Computed values

Formula & Space group & Case & Theory & Remark & Result \\
\hline
rhombohedral AlBePTe & R3m, no. 160 & - & G0W0 with spin-orbit coupling & - & calculated VBM–CBM gap 2.54 eV \\
monoclinic WLaBaNaO₆ & P2₁, no. 4 & - & r2SCAN+U & - & mass per unit volume 6.80 g/cm3; energy relative to the most stable decomposition products -16 meV atom⁻¹ \\
monoclinic RuSc₃Br₄(10-2) surface & P2₁/m, no. 11 & - & r2SCAN+rVV10 & - & γ_surf 0.16 J m-2 \\
B82-Zr2Al & P63/mmc & - & r²SCAN & - & B_0 107 GPa \\
monoclinic TcNb₇Cu₂O₂₀F & Cm, no. 8 & - & r2SCANh & - & calculated VBM–CBM gap 1.57 eV \\
CoSn-type TlPt(0001) surface & - & - & RPBE & - & RPBE-calculated adsorption energy E_ads for CO -0.82 eV \\
LT-PtTiGe(331) surface & - & - & r²SCAN & may be polar & γ_surf 2.09 J m-2 \\
monoclinic TaAlCa₂O₆ & P2₁/c, no. 14 & - & G₀W₀@r2SCAN (with r2SCAN's spin-orbit coupling added) & - & calculated G₀W₀+SOC gap difference E_g(direct) − E_g(fundamental) 0.08 eV \\
orthorhombic ZrAgRbSeS₂ & Pnma, no. 62 & - & r²SCAN & - & modulus of rigidity (G) 19 GPa; tensile modulus 48 GPa \\
trigonal Sn₂Sc₆O & P-3m1, no. 164 & - & r²SCAN & - & V/N 19.9 Å³ per atom \\
hexagonal Hf₄B₂Te & P6₃/mmc, no. 194 & - & r²SCAN & - & V/N 18.4 Å³ per atom \\
hexagonal Sn₂Zr(22-43) surface & P6₂22, no. 180 & - & r²SCAN & - & work function Φ 4.02 eV \\
monoclinic Fe₁₄Ca₄O₂₅(001) surface & C2, no. 5 & - & r2SCAN+U & may be polar & γ_surf 1.56 J m-2 \\
triclinic N₃H₁₂RbSn₄Cl₈F₄ & P1, no. 1 & - & HSEsol & - & E_form -1.16 eV per atom \\
tetragonal K₄CsSbTe & P4/mmm, no. 123 & - & HSE06+D3 & - & calculated minimum vertical gap between the valence and conduction bands 1.35 eV; calculated band gap in the presence of spin-orbit coupling 1.17 eV; mass per unit volume 3.25 g/cm3; energy relative to the most stable decomposition products 33 meV atom⁻¹ \\
Hf4TlC3Bi & P21/m & - & PBEsol & - & mass per unit volume 12.91 g/cm3; energy relative to the most stable decomposition products 45 meV atom⁻¹; electronic DOS g(E_F) 0.33 per eV per atom \\
Ti5MoSn3 & P63/mcm & - & r²SCAN & - & V/N 18.1 Å³ per atom \\
triclinic Mo₆MgS₈ & P1, no. 1 & - & r²SCAN & - & B_0 61 GPa \\
hexagonal GeSi₃C₄ & P6₃mc, no. 186 & - & r²SCAN & - & B_0 218 GPa \\
cubic ZnBe₃Ni₆Co₂Si₄ & F-43m, no. 216 & - & r²SCAN & - & modulus of rigidity (G) 78 GPa; tensile modulus 209 GPa \\
triclinic Ti₆Zr₄Cs₈Ge₆O₃₅Te & P1, no. 1 & - & r²SCAN & - & V/N 17.8 Å³ per atom \\
CuAlSeS & I212121 & - & HSE06 with spin-orbit coupling where it matters, at 300 K & - & HSE06 hole DOS mass 1.24 mₑ \\
Cu3Pt2Ta2O12 & Pn-3 & (100) surface & r2SCAN+U & - & γ_surf 1.45 J m-2 \\
orthorhombic AlFeMn₂ & Imm2, no. 44 & - & r²SCAN & - & maximum local magnetic moment 3.22 μB; magnetization 0.00 T; magnitude of the spin polarisation P at the Fermi energy 0.00 %; energy of the lowest non-ferromagnetic order relative to the ferromagnetic state -63 meV per magnetic atom \\
MgCuGa2 & Pnma & - & r²SCAN & - & mass per unit volume 5.82 g/cm3; energy relative to the most stable decomposition products 50 meV atom⁻¹; crystal binding energy relative to isolated atoms 2.96 eV per atom; electronic DOS g(E_F) 0.25 per eV per atom \\
trigonal Tl₂TeO₆ & P321, no. 150 & - & r²SCAN & - & B_0 132 GPa \\
monoclinic Mg₁₃TeS₁₂ & C2/m, no. 12 & - & r²SCAN & - & V/N 18.3 Å³ per atom \\
triclinic Sn₃Ga₁₆Zn₅SbAs₂₃(100) surface & P1, no. 1 & slab: large & r²SCAN & - & hydrogen adsorption energy calculated with the r²SCAN functional -0.94 eV; oxygen adsorption energy calculated with the r²SCAN functional 0.59 eV; r2SCAN adsorption energy of H relative to that of O -1.53 eV \\
YPt2Cu7Au3 & Imm2 & (100) surface & r²SCAN & - & γ_surf 1.41 J m-2 \\
Hf2Se3 & P63/mmc & - & r2SCAN+rVV10 & - & net magnetization 0.00 Bohr magnetons per atom \\
monoclinic Sn₈Ge₂₃TcTe₃₂ & Cm, no. 8 & - & r2SCAN+rVV10 & - & mass per unit volume 6.17 g/cm3; energy relative to the most stable decomposition products 75 meV atom⁻¹; crystal binding energy relative to isolated atoms 3.31 eV per atom; electronic DOS g(E_F) 0.00 per eV per atom \\
tetragonal Cu₂AgPSe₄ & I-42m, no. 121 & - & r²SCAN & - & modulus of rigidity (G) 20 GPa; tensile modulus 54 GPa \\